{"compound": "gaseous ZrHF2⁺", "system": "cation of: difluorohydridozirconium", "method": "ωB97M-V//ωB97X-D3(BJ)", "spin multiplicity of the lowest electronic state": 1}
{"compound": "fluorinated α-Al2O3(0001), with 5.1 terminal F and 5.1 bridging F per nm²", "system": "etch step *AlF2 + HF(g) → *AlF2-F + H (on 1 O) (HF splitting its H-F bond), 1.37 nm² cell", "method": "RPBE//r²SCAN+rVV10", "remark": "not checked against measurements; a higher saddle may lie on the way; other bonds change too; the product isn't quite the equation's", "activation energy of the reverse reaction [eV]": 0.25}
{"compound": "the gas-phase reaction MoO2(acac)2 → MoO2(acac) + acac", "system": "acac: acetylacetonato", "method": "a collision-limit estimate on ωB97M-V//PBE0-D3(BJ)", "remark": "not checked against measurements", "upper-bound log10 k(p→∞) at 200 °C, with k in s⁻¹": -11.5, "upper-bound log10 k(p→∞) at 300 °C, with k in s⁻¹": -5.8, "upper-bound log10 k(p→∞) at 400 °C, with k in s⁻¹": -1.8}
{"compound": "dissociative ionization of gaseous Zn(OH)₂ to Zn(OH)⁺ + OH + 2e⁻ by electron impact", "method": "ωB97M-V//ωB97X-D3(BJ)", "remark": "not checked against measurements", "thermochemical threshold E_th(0 K) [eV]": 12.84}
{"compound": "the gas-phase dissociative electron attachment e⁻ + WO2(OMe) → WO(OMe)⁻ + O", "method": "ωB97M-V//ωB97X-D3(BJ)", "remark": "not checked against measurements; a ground state's spin is unsure", "thermochemical threshold E_th(0 K) [eV]": 5.62}
{"compound": "C in place of N in the TiN(111)/Hf₀.₅Zr₀.₅O₂ (orthorhombic)/TiN(111) heterostructure with a surplus of 5.6 O per nm²", "system": "1.1 Å deep in the electrode from interface 1, site with 6 Ti nearest neighbours, areal density 6.3×10¹³ cm⁻²", "method": "PBEsol", "remark": "one site in one model", "Q_Bader(C) [e]": -1.91}
{"compound": "Si(110) slab with H atoms on the remaining surface sites", "system": "band of the bend of SiH bonded to three Si (mixed with the bend of SiH bonded to Ge and two Si; 2 modes per cell) at the reacting site after the step SiH2Cl2(g) → SiHCl2* + H* (at two bonded surface atoms (bare Ge and bare Ge)), cell area 1.3 nm²", "method": "r²SCAN+rVV10", "remark": "the product may have lower forms", "weight of the assigned motion in the band [%]": 63}
{"compound": "non-centrosymmetric orthorhombic HfO₂ (Pca2_1) with a cation-site Y fraction of 12.5%, a compensating O-site vacancy fraction of 3.12% and the dopants filling neighbouring cation sheets one at a time perpendicular to the a direction", "system": "σ = 0, Hf₂₈Y₄O₆₂ supercell", "method": "LDA", "remark": "not checked against measurements", "one third of the trace of the optical dielectric tensor": 5.00}
{"compound": "interstitial O near the interface of amorphous SiO2 on amorphous InGaZnO4", "system": "3.0 Å into the amorphous InGaZnO4 from interface 2, bonded to 1 In + 1 O at charge +1, bonded to 3 In at charge -2, Fermi level at the VBM of amorphous InGaZnO4, against O2 molecules", "method": "r²SCAN", "remark": "one site in one model; not checked against measurements", "formation energy of the -1 charge state [eV]": 2.29}
{"compound": "the reaction Cu(hfac)(cod)* → Cu(cod)* + hfac* on Cu(111)", "system": "cod: 1,5-cyclooctadiene, hfac: hexafluoroacetylacetonate", "method": "harmonic transition-state theory on optB88-vdW//rev-vdW-DF2", "remark": "the same calculation in rev-vdW-DF2 missed its lab check on barriers; a lower minimum than the products' lies just after the saddle; no saddle was found on the path", "common logarithm of the rate constant of the back reaction in s⁻¹ per site, at 300 °C and unit coverages": 11.5}
{"compound": "Se vacancy filled by NO in a freestanding 2H-MoSe₂ monolayer", "method": "HSE06", "remark": "the same atoms are lower as another defect; not checked against measurements", "formation energy when neutral (from N2 gas, O2 gas and solid Se) [eV]": 1.58}
{"compound": "β-Si3N4(0001) with 6.0 NH2 and 6.0 NH per nm²", "system": "band of the C-C stretch of CH3 bonded to C (mixed with the rock of CH3 bonded to C; one mode per cell) at the reacting site after the step N-H* + Hf(NEtMe)4 → N-Hf(NEtMe)3* + HNEtMe, 1.5 nm² cell", "method": "PBEsol", "remark": "such values missed their lab check in r2SCAN+rVV10; the product may have lower forms", "harmonic wavenumber [1/cm]": 1036}
{"compound": "polar orthorhombic (Pca21) HfO₂ with Ba on 9.38% of the cation sites and compensating vacancies on 4.69% of the O sites", "system": "unstressed, a single quasi-random Hf₂₉Ba₃O₆₁ supercell, uniform P reversal in which polar and spacer layers trade places", "method": "r²SCAN+rVV10", "remark": "a more distorted form of the stress-free polar phase is lower; includes an atom's hop to another site; another path to the same state is lower", "V_TS per cation [Å3]": 35.82, "theoretical E_gap (at the transition state) [eV]": 4.35}
{"compound": "amorphous SiO2 with 4.1 OH per nm²", "system": "phenylphosphonic acid adsorbed, 1.45 nm² cell", "method": "transition-state theory on HSE06-D3(BJ)//r²SCAN+rVV10", "remark": "not checked against measurements; one patch of a glass that a learned potential made; the slab has a lower form", "k_B T² d ln k_des/dT for molecular desorption at 250 °C [eV]": 1.76, "log10(k_des/s⁻¹) for molecular desorption at 150 °C": -1.1, "log10(k_des/s⁻¹) for molecular desorption at 250 °C": 2.9, "log10(k_des/s⁻¹) for molecular desorption at 350 °C": 5.6, "log10(k_des/s⁻¹) for molecular desorption at 450 °C": 7.5}
{"compound": "clean RuAl(110) surface", "system": "surface Ru atom (bonded to 6 Al and 4 Ru, and to 2 C of the adsorbate; 0.2 Å above the adsorbate-free surface's top heavy atom) beside intact adsorbed Mo(CO)6, coverage = 1.00/nm2", "method": "RPBE ΔSCF on r²SCAN+rVV10 geometries", "remark": "its lab check passed, but had no case like this; its calibration, in a metal, may not carry over; at best metastable, as a reacted form is lower", "Fermi-referenced Ru 3d5/2 XPS binding energy calibrated to a single measured peak [eV]": 279.20}
{"compound": "third transition state in the aqueous cleavage of the Si-Si bond of Si(OH)3-SiH3 (a cluster model of silicon) by F⁻", "system": "6 further explicit waters, etchant at 1 mol/L, associative path; at this point: H transfer", "method": "ωB97M-V/SMD//B3LYP-D4", "IAO-derived charge of the silicon center [e]": 1.96, "IAO charge q(Si) of the leaving atom [e]": -0.07}